revPBE predicts that TiGeSi (F222) has a formation energy of -0.43 eV per atom. DFT (r2SCAN) predicts that cubic Ir4ZrCa (F-43m, cubic) (1 + 1 superlattice) (remark: doubtful: it includes the strain energy of another functional's geometry) has a formation energy of -0.64 eV per atom. DFT-PBEsol predicts that cubic GaY3C (Pm-3m, cubic) has a formation energy of -0.52 eV per atom. DFT (r2SCAN) predicts that V2CP MAX phase (P63/mmc) has a formation energy of -0.81 eV per atom.